Computed values

Calculations on the (010) surface of ZnBeTe2 (Pmc21) (14.3 Å thick film) with HSE06 hybrid DFT yield a γ_surf of 0.31 J/m2. With r2SCAN+SOC, we obtain for the (001) surface of Nb2TiGe6 (C222) (20.3 Å thick film) (remark: doubtful: it includes the strain energy of another functional's geometry) a γ_surf of 1.95 J/m2. With GGA-PBEsol, we obtain for the (100) surface of ZnLiNaO2 (C2/m) (21.1 Å thick film) a γ_surf of 0.48 J/m2. With HSE06 hybrid DFT, we obtain for the (010) surface of CsHSe (P21/m) (11.1 Å thick film) a γ_surf of 0.15 J/m2. With N12, we obtain for the (010) surface of PdAgS4 (P2/c) (11.6 Å film) (remark: doubtful: it includes the strain energy of another functional's geometry) a γ_surf of 0.08 J/m2. Calculations on the (010) surface of AuCsSe3 (C2/c) (13.1 Å thick film) with GGA-PBEsol yield a γ_surf of 0.18 J/m2. With HSE06 hybrid DFT, we obtain for the (110) surface of Hf5Se4 (I4/m) (7.3 Å film) (remark: doubtful: it includes the strain energy of another functional's geometry) a γ_surf of 0.58 J/m2. Calculations on the (010) surface of MnTaTi4 (C2/m) (6.6 Å thick film) with r2SCAN meta-GGA yield a γ_surf of 2.26 J/m2. With GGA-PBEsol, we obtain for the (110) surface of Ti4TaFe5 (P4/mmm) (6.2 Å film) a γ_surf of 2.79 J/m2. Calculations on the (101) surface of NiNb (P4/mmm) (13.2 Å thick film) with HSE12s (remark: doubtful: it includes the strain energy of another functional's geometry) yield a γ_surf of 2.39 J/m2. With HSE06 hybrid DFT, we obtain for the (001) surface of AgPd4 (Immm) (20.8 Å thick film) (remark: doubtful: it includes the strain energy of another functional's geometry) a γ_surf of 1.63 J/m2. With GGA-PBEsol, we obtain for the (010) surface of CrV3 (Immm) (4.1 Å thick film) a γ_surf of 2.90 J/m2. Calculations on the (110) surface of L21 AlCo2Ta (4.2 Å thick film) with DFT-LDA (remark: doubtful: it includes the strain energy of another functional's geometry) yield a γ_surf of 2.70 J/m2. With GGA-PBEsol, we obtain for the (010) surface of BiIn2IrO8 (Cmmm) (3.5 Å thick film) (remark: not the ground state) a γ_surf of 0.67 J/m2. Calculations on the (101) surface of Ni3Fe2Mn (P4/mmm) (7.2 Å thick film) with MEAM (force field) yield a γ_surf of 2.03 J/m2. Calculations on the (001) surface of perovskite calcium ruthenium trioxide (5.3 Å thick film) with r2SCAN+rVV10 (remark: doubtful: it includes the strain energy of another functional's geometry) yield a γ_surf of 1.60 J/m2.